Computed values

adsorbate-free (111) surface of CoSi2 with Si/Co/Si as its top three atomic layers, I atom (in HfI3; bonded to Hf) of reacted HfI4 (split into HfI3 (on Co and Si) and I (on Co and Si)), coverage = 0.91/nm2 by r2SCAN ΔSCF on r2SCAN+rVV10 geometries (remark: not checked against measurements; other products may be lower) => I 3d5/2 binding energy shift relative to I bonded to Hf in gas-phase HfI4 (work function of the adsorbate-free surface added) -2.13 eV, I 3d5/2 BE shift, initial-state part (adsorbate-free surface WF added, reference: I bonded to Hf in gas-phase HfI4) -0.11 eV, I 3d5/2 BE shift due to final-state effects, referenced to I bound to Hf in HfI4 vapor (WF of the adsorbate-free surface added to the BE) -2.02 eV
hydroxylated (001) face of anatase-phase TiO2 bearing 4.7 terminal OH groups per square nanometer, I atom (bonded to Hf) of intact adsorbed HfI4, coverage = 0.78/nm2 by HSE06 ΔSCF on r2SCAN+rVV10 geometries (remark: not checked against measurements; the real surface's full reconstruction is left out) => I 3d5/2 binding energy minus that of I bonded to Hf in gaseous HfI4 -1.79 eV